| formula | symmetry | case | functional | calculated band gap [eV] |
|---|---|---|---|---|
| Sr2ZnO2I2 | I4/mmm | sheet, 3 layers | r2SCAN+D4 | 2.09 |